Simulation summary

formula	system	theory	remark	energy relative to the polar Pca21 film [meV per formula unit]
antipolar Pbca-Hf0.5Zr0.5O2 with 3.12% of the host cations replaced by calcium and 1.56% of the oxygen sites left vacant to compensate	polar-phase (001) in-plane lattice, ε_∥ = 0%, this phase in its lowest-energy epitaxial orientation, single quasirandom Zr16Hf15CaO63 supercell	r²SCAN+rVV10	not checked against measurements	-13.3